DFT results

formula; symmetry; case; method; remark; result
Cd2Mg3ZnO6; Cm; -; MACE-MPA-0 (machine-learned potential); -; "Hill-averaged shear modulus GH 31.66 GPa; Hill Young's modulus EH 85.90 GPa; highest zone-center phonon frequency of the computed cell 558.7 cm-1; energy relative to the composition-weighted average of CdZn2O3 and CdMg2O3 in their P21 forms -6.318 meV/atom; Poisson's ratio from the Hill-averaged bulk and shear moduli 0.357; longitudinal wave speed cL in a polycrystal 5.503 km s⁻¹"
Au2Cu8Ge; C2/m; (100) surface, 12.6-Å-thick slab; MS-B86bl; -; electronic density of states near the Fermi level (within about 0.2 eV) 0.350 states/eV per atom
Co5Ni; P-62m; (10-10) surface, 14.8-Å-thick slab; BEEF-vdW; doubtful: it includes the strain energy of another functional's geometry; surface energy 2.6 J m⁻²
CaMg4Sn3; P4/mmm; -; r2SCAN; -; electronic density of states near the Fermi level (within about 0.4 eV) 0.191 states/eV per atom